First-principles data

- Hf3SSe4Te [P3m1], neutral Se-on-S antisite, 36-atom cell: PBE+D3(BJ) mean outward displacement of first-shell atoms from the defect site 0.033 Å, maximum host-atom displacement Δr$_{max}$ 0.037 Å
- tetragonal Ti$_2$CuAl [#123], neutral Cu antisite on the Ti site (next to 8 Al and 4 Ti), cell size N$_{atoms}$ = 32: PBEsol mean outward displacement of first-shell atoms from the defect site -0.035 Å, maximum host-atom displacement Δr$_{max}$ 0.093 Å
- orthorhombic TaNbAl$_6$ [#65], neutral Al vacancy (site 1 of 3), cell size N$_{atoms}$ = 32: PBEsol mean outward displacement of first-shell atoms from the defect site -0.028 Å, maximum host-atom displacement Δr$_{max}$ 0.061 Å
- TaNbN [P3m1], neutral Nb-on-Ta antisite, 27-atom cell: PBEsol mean outward displacement of first-shell atoms from the defect site 0.021 Å, maximum host-atom displacement Δr$_{max}$ 0.022 Å
- tetragonal germanium disulfide [#122], neutral Ge vacancy, cell size N$_{atoms}$ = 30: PBEsol mean outward displacement of first-shell atoms from the defect site -0.634 Å, maximum host-atom displacement Δr$_{max}$ 0.962 Å
- trigonal Sn$_3$SSe$_5$ [#156], neutral S antisite on the Se site (site 2 of 5), cell size N$_{atoms}$ = 36: PBE+D3(BJ) mean outward displacement of first-shell atoms from the defect site -0.023 Å, maximum host-atom displacement Δr$_{max}$ 0.037 Å
- tetragonal YCoGa$_5$ [#123], neutral Co vacancy, cell size N$_{atoms}$ = 28: PBE mean outward displacement of first-shell atoms from the defect site -0.050 Å, maximum host-atom displacement Δr$_{max}$ 0.053 Å
- orthorhombic TiW$_2$HfSi$_4$ [#25], neutral Ti antisite on the W site (site 1 of 2), cell size N$_{atoms}$ = 32: LDA mean outward displacement of first-shell atoms from the defect site 0.022 Å, maximum host-atom displacement Δr$_{max}$ 0.026 Å
- orthorhombic TiIrO$_4$ [#65], neutral O vacancy (next to 2 Ir and 1 Ti), cell size N$_{atoms}$ = 24: PBE mean outward displacement of first-shell atoms from the defect site -0.031 Å, maximum host-atom displacement Δr$_{max}$ 0.088 Å
- In2Ga3P2As3 [Cm], neutral As-on-Ga antisite (next to 2 As and 2 P), 30-atom cell: PBEsol mean outward displacement of first-shell atoms from the defect site 0.117 Å, maximum host-atom displacement Δr$_{max}$ 0.141 Å
- tetragonal MgGeP$_2$ (magnesium germanium phosphide) [#122], neutral Ge vacancy, cell size N$_{atoms}$ = 32: PBE mean outward displacement of first-shell atoms from the defect site -0.697 Å, maximum host-atom displacement Δr$_{max}$ 1.705 Å
- B4 magnesium oxide, neutral Mg vacancy, +2.25% biaxial strain in the (0001) plane, 36-atom supercell: PBE mean outward displacement of first-shell atoms from the defect site 0.199 Å, maximum host-atom displacement Δr$_{max}$ 0.236 Å
- MgAgAs-type ScAuSn, neutral Sn antisite on the Au site, cell size N$_{atoms}$ = 24: PBEsol mean outward displacement of first-shell atoms from the defect site 0.126 Å, maximum host-atom displacement Δr$_{max}$ 0.126 Å
- tetragonal In$_3$As$_2$Sb [#119], neutral As vacancy, cell size N$_{atoms}$ = 30: PBEsol mean outward displacement of first-shell atoms from the defect site -0.281 Å, maximum host-atom displacement Δr$_{max}$ 0.588 Å
- monoclinic BaS$_2$ (barium disulfide) [#15], neutral S vacancy, cell size N$_{atoms}$ = 24: r2SCAN mean outward displacement of first-shell atoms from the defect site -0.506 Å, maximum host-atom displacement Δr$_{max}$ 0.509 Å
- orthorhombic InGaAs$_2$ [#38], neutral Ga vacancy (site 2 of 2), cell size N$_{atoms}$ = 32: r2SCAN mean outward displacement of first-shell atoms from the defect site -0.154 Å, maximum host-atom displacement Δr$_{max}$ 0.258 Å